Computed values

We ran r²SCAN+rVV10 on IrCa2Si (R3m) (remark: metallic, and in good metals electrons carry most of the heat) and found that its electronic thermal conductivity by Wiedemann Franz at 300 K (PBEsol + spin-orbit coupling) is 17 W/(m K), its bulk over shear modulus is 2.85, its longitudinal sound speed is 3.61 km/s, its transverse sound speed is 1.76 km/s, its mean sound speed is 1.98 km/s, its Debye temperature is 195 K and its minimum lattice thermal conductivity is 0.44 W/(m K).